According to r²SCAN, a Zn atom (neighbours O at 1.96, 2.00, 2.12 and 2.20 Å; H at 1.88 Å; nearest metal Zn at 2.74 Å; 1.88 Å from the defect) at an O vacancy holding one H (charge 0; as H on metal; the missing O was bonded to 4 Zn; nearest metals Zn at 1.9 Å, Zn at 1.9 Å, Zn at 2.2 Å, Zn at 2.7 Å and Zn at 2.9 Å) in a-Ga-Zn-O (cation ratio Ga:Zn = 1:5) (remark: not checked against measurements; a learned potential made the glass; it may ionize in a larger cell; the isotropic part lacks core polarization; this form is never the stable one in HSE06) has an a_iso(⁶⁷Zn) of 18.0 MHz, a smallest-magnitude principal component of the zinc-67 hyperfine interaction of 16.5 MHz, an intermediate-magnitude ⁶⁷Zn A-tensor principal component of 17.2 MHz and a largest-magnitude principal value of the ⁶⁷Zn hyperfine tensor of 20.3 MHz.
At the HSE06 on r2SCAN geometries level, a Zn atom (neighbours O at 1.91, 1.97, 1.98 and 2.02 Å; nearest metal Zn at 2.98 Å; 3.57 Å from the defect) at an O vacancy holding one H (charge 0; as H on metal; the missing O was bonded to 2 Ga and 2 Zn; nearest metals Zn at 1.7 Å, Zn at 2.0 Å, Ga at 2.2 Å, Ga at 2.4 Å and Zn at 3.4 Å) in InGaZnO4 in the amorphous state (remark: not checked against measurements; a learned potential made the glass; the isotropic part lacks core polarization; this form is never the stable one in HSE06) shows an a_iso(⁶⁷Zn) of 11.8 MHz, a smallest-magnitude principal component of the zinc-67 hyperfine interaction of 10.6 MHz, an intermediate-magnitude ⁶⁷Zn A-tensor principal component of 11.1 MHz and a largest-magnitude principal value of the ⁶⁷Zn hyperfine tensor of 13.6 MHz.
According to HSE06 on r2SCAN geometries, a Zn atom (neighbours O at 1.96, 1.97, 1.97 and 1.98 Å; nearest metal Ga at 3.04 Å; 4.7 Å from the defect) at an O vacancy holding one H (charge 0; as H on metal; the missing O was bonded to 2 In and 2 Zn; nearest metals In at 1.9 Å, Zn at 2.2 Å, In at 2.3 Å, Zn at 2.3 Å and In at 3.3 Å) in amorphous 4:2:3 indium-gallium-zinc oxide (remark: not checked against measurements; a learned potential made the glass; the isotropic part lacks core polarization; this form is never the stable one in HSE06) has an a_iso(⁶⁷Zn) of 10.1 MHz, a smallest-magnitude principal component of the zinc-67 hyperfine interaction of 9.3 MHz, an intermediate-magnitude ⁶⁷Zn A-tensor principal component of 9.8 MHz and a largest-magnitude principal value of the ⁶⁷Zn hyperfine tensor of 11.3 MHz.